Computed values

* AuCa$_{2}$Rh (#123): r²SCAN lightness in the CIE L*a*b* color space 83, a* coordinate in CIELAB color space -1, b* coordinate in CIELAB colour space 7, CIE 1976 a,b chroma 7
* Ag$_{6}$BaZn$_{2}$ (#123): r²SCAN absorptive part of the interband relative permittivity at 3 eV 2.3, absorptive part of the interband relative permittivity at 5 eV 3.8